Crystal  Space group  Functional  Remark  Result
Rb2Cs2Au8AsP3  C222  HSE06  doubtful  refractive index at 589 nm 4.081
Ca6SbP5  #157  HSE06  doubtful  refractive index at 589 nm 3.409; k at 589 nm 0.094
SRO (SrRuO3)  #74  r2SCAN  -  refractive index at 589 nm 1.994; refractive index at 193 nm 1.770; k at 193 nm 1.108
Sr2GeAs2  #14  r2SCAN  doubtful  refractive index at 589 nm 3.682
Nb2V3Ru  Cmmm  r2SCAN  doubtful: two programs disagree under PBEsol  refractive index at 589 nm 3.265; k at 589 nm 4.276
Sn4Cu4Pt3NiSc4  #215  r2SCAN  doubtful  refractive index at 589 nm 2.732